First-principles data

Formula & Symmetry & System & Method & Remark & Magnetic moment [μB per atom] & experimental value \\
\hline
Heusler Co2MnSi & - & (111) in-plane biaxial strain of -2% & PBEsol+SOC & - & 1.25 & unstrained Co2MnSi (Fm-3m): saturation moment per atom = 1.27 μB \\
Fe2Mn7O6 & #12 & same cell size and shape as Mn7Ga2O6 & HSE06 & - & 2.53 & - \\
Ni3Pt4Pd & #139 & - & TASK & doubtful & 0.57 & - \\
Cr2NiScO6 & #146 & uniaxially strained by -1.2% along [11-20] & r2SCAN & - & 0.30 & - \\
Cu4Co3Fe3 & #156 & same cell size and shape as Fe3Co3Pd4 & HSE06 & - & 1.62 & - \\
CrMnHfO6 & #149 & - & r2SCAN & - & 0.56 & - \\
Ir3Pd3Cr2 & #69 & - & r2SCAN & - & 0.52 & - \\
LuNi5 & P6/mmm & - & PBEsol & - & 0.24 & - \\
AlMn & #221 & - & HSE06 & - & 1.78 & - \\
V2TaHfO6 & #146 & - & v2-sregTM & - & 0.10 & - \\
Y5Rh2O12 & C2/m & at 8 GPa & PBEsol & doubtful: the smearing may have much effect on the result & 0.12 & - \\
Hf2NbMn3 & R-3m & - & SCAN & - & 0.73 & - \\
Ca2AlCrF10 & P-1 & at 6 GPa & N12 & - & 0.21 & - \\
In4Mn3PdY2 & #115 & - & HSE06 & - & 1.28 & - \\
Cr2FeNi3 & P4/mmm & - & r2SCAN & - & 0.78 & - \\
Ni15CoFe4 & #123 & pressurized to 3 GPa & r2SCAN & - & 1.27 & - \\
PdUSb2 & #129 & (001) in-plane biaxial strain of +3% & LDA & - & 0.00 & - \\
CuUBa2O6 & #87 & - & HSE06 & - & 0.10 & - \\
Rh4CoCr2V & #139 & pressurized to 6 GPa & SOGGA11 & - & 0.14 & - \\
Pt2VS6 & C2/m & on the lattice of Pt2TaS6 & HSE06 & - & 0.11 & - \\
Ni3IrV4 & #166 & pressurized to 1.5 GPa & r2SCAN & doubtful & 0.30 & - \\
Fe2AlGe & Fmm2 & spins alternating (010) planes & PBEsol & doubtful & 0.00 & - \\
Ni6FeCo2 & #12 & - & HSE06 & - & 1.31 & - \\
CoMnSi & #189 & - & OFR2 & - & 1.19 & - \\